Computed values

Task: estimate the DFT (PBEsol) result for ZnCoFeV (space group F-43m, cubic).
Answer: cell volume per atom 11.1 Å³ per atom

Task: estimate the GFN1-xTB (tight binding) result for PbSi3CGe3 (space group Pmm2, orthorhombic).
Answer: cell volume per atom 21.4 Å³ per atom

Task: estimate the optB88-vdW result for SrAg2SiTe4 (space group I222).
Answer: cell volume per atom 31.6 Å³ per atom

Task: estimate the SevenNet-l3i5 (machine-learned potential) result for Mg3CdTe4 (space group R3m, rhombohedral).
Answer: cell volume per atom 35.1 Å³ per atom